First-principles data

formula; symmetry; system; functional; remark; result
Ta2CoAl3; R-3m; Hf substituting for Ta, 1 in 8; r²SCAN; -; density of states N(E) averaged over approximately EF ± 0.4 eV 0.718 states/eV per atom
SrRhCoAs2; I-4m2; (1 0 0) face, d_slab = 5.9 Å; PET-OMat-S (machine-learned potential); -; surface energy γ 0.90 J/m²
RuRh2Al3; P4/mmm; neutral Va_Al defect (14-fold site), supercell size: 24 atoms, reference: pure elements; r²SCAN; doubtful; formation energy 4.30 eV
Sc5Au4In; P4/mmm; (101) surface, 13.2 Å film; PET-MAD-S 1.6 (machine-learned potential); -; surface energy γ 1.53 J/m²
WSTe; -; Mo_W defect (6-fold site) in a sheet, substitution level 1/12; r2SCAN+D3(BJ); -; "calculated largest energy gap near the Fermi level 1.349 eV; calculated E_LUMO − E_HOMO 1.349 eV"
LiBaGaP2; C2/m; (1 0 0) face, d_slab = 10.8 Å; GAM; -; calculated electronic band gap 0.60 eV
ScTeSe4; C2/m; sheet, 3 layers; LDA; doubtful: the cells may differ in a second way, such as a distortion that only some of them made, so their differences needn't come from the stated change; work function Φ 6.02 eV
Ru2CoCuAl4; P4mm; (1 1 0) face, d_slab = 8.4 Å; r²SCAN; doubtful: it includes the strain energy of another functional's geometry; surface energy γ 2.01 J/m²